Simulation summary

Experiment gives GaN (P63mc) an electron affinity of 4.1 eV. optB86b-vdW gives the zinc-blende gallium(III) nitride(110) surface (6.4 Å thin film) an E<sub>vac</sub> − E<sub>CBM</sub> of 4.39 eV.

vdW-DF-cx predicts that a 2D slab of HfZrS<sub>4</sub> (#10) (3 monolayers) has an E<sub>vac</sub> − E<sub>CBM</sub> of 5.36 eV.

HSE06@PBE predicts that a 2D slab of alpha-zirconium nitride bromide (3 monolayers) has an E<sub>vac</sub> − E<sub>CBM</sub> of 3.92 eV.

DFT (PBE) gives a neutral Ga-site vacancy in a sheet of InGa<sub>2</sub>Al<sub>3</sub>Te<sub>6</sub> (periodic cell with 36 atoms) (remark: doubtful) an E<sub>vac</sub> − E<sub>CBM</sub> of 5.17 eV.

Measurements on TiO2 (rutile, P42/mnm) find an electron affinity of 3.9 eV (approximate). DFT (PBE) gives the (110) surface of rutile TiO2 (P42/mnm) (16.1 Å film) an E<sub>vac</sub> − E<sub>CBM</sub> of 5.54 eV.

HSE06@PBE gives the wolframite indium orthotantalate(001) surface (7.8 Å thin film) an E<sub>vac</sub> − E<sub>CBM</sub> of 3.51 eV.

DFT (PBEsol) gives the (100) surface of sodium tantalum oxide (NaTaO<sub>3</sub>) (#63) (10.8 Å thin film) an E<sub>vac</sub> − E<sub>CBM</sub> of 3.57 eV.

In experiments on ZnS (phase not stated), the electron affinity is 3.9 eV (300 K). PBE+D3(BJ) predicts that the (001) surface of ZnS (P42/mnm) (15.2 Å film) has an E<sub>vac</sub> − E<sub>CBM</sub> of 3.63 eV.

DFT (PBE) predicts that the (11-20) surface of MgSiN2 (P3m1) (4.7 Å film) has an E<sub>vac</sub> − E<sub>CBM</sub> of 3.62 eV.

DFT (PBE) predicts that the MgZnHgTe<sub>3</sub>(100) surface (#44) (6.7 Å thin film) has an E<sub>vac</sub> − E<sub>CBM</sub> of 3.44 eV.

When Ga2O3 (C2/m) is measured, the electron affinity is 4 eV. r2SCAN meta-GGA predicts that the monoclinic gallia(001) surface (11.2 Å thin film) has an E<sub>vac</sub> − E<sub>CBM</sub> of 5.16 eV.

DFT (PBEsol) predicts that the SnGe<sub>2</sub>SSe<sub>2</sub>(11-20) surface (#156) (5.9 Å thin film) has an E<sub>vac</sub> − E<sub>CBM</sub> of 4.16 eV.

DFT (PBEsol) gives the (11-20) surface of lithium bismuthate (LiBiO<sub>3</sub>) (#167) (10.8 Å thin film) an E<sub>vac</sub> − E<sub>CBM</sub> of 7.15 eV.

r2SCAN meta-GGA predicts that the (10-10) surface of SiGe (P63mc) (10.2 Å film, hydrogen-capped) has an E<sub>vac</sub> − E<sub>CBM</sub> of 3.58 eV.

PBE+rVV10L gives a sheet of WS3 (P4/ncc) (3 layers) an E<sub>vac</sub> − E<sub>CBM</sub> of 4.78 eV.

DFT (PBE) gives a sheet of HfZrSeSO4 (remark: doubtful) an E<sub>vac</sub> − E<sub>CBM</sub> of 4.27 eV.

HSE06@PBE gives the tetragonal thallium indium selenide(101) surface (10.4 Å thin film) an E<sub>vac</sub> − E<sub>CBM</sub> of 3.30 eV.

PBE+U+D3(BJ) predicts that the Cu<sub>2</sub>InAlO<sub>4</sub>(10-10) surface (#164) (10.8 Å thin film) has an E<sub>vac</sub> − E<sub>CBM</sub> of 4.62 eV.

DFT (PBEsol) predicts that the In<sub>3</sub>P<sub>2</sub>Sb(11-20) surface (#156) (6.5 Å thin film) has an E<sub>vac</sub> − E<sub>CBM</sub> of 4.59 eV.

DFT-LDA predicts that a 2D slab of In<sub>2</sub>SeS (#186) (1 ML) (remark: doubtful) has an E<sub>vac</sub> − E<sub>CBM</sub> of 5.04 eV.

Measurements on SiO2 (phase not stated) find an electron affinity of 0.9 eV. HSE06@PBE predicts that the (010) surface of silicon dioxide (SiO<sub>2</sub>) (#9) (4.4 Å thin film) has an E<sub>vac</sub> − E<sub>CBM</sub> of 2.40 eV.

DFT (PBE) gives the (100) surface of La4N2Se3 (Pnnm) (7.2 Å film) an E<sub>vac</sub> − E<sub>CBM</sub> of 3.64 eV.

PBE0@PBE gives the Mg<sub>2</sub>PCl(11-20) surface (#187) (9.0 Å thin film) an E<sub>vac</sub> − E<sub>CBM</sub> of 2.57 eV.

PBEsol+D3(BJ) gives neutral antisite Sn on the Mg sublattice in a sheet of Mg<sub>2</sub>SnBr<sub>6</sub> (periodic cell with 27 atoms) an E<sub>vac</sub> − E<sub>CBM</sub> of 3.63 eV.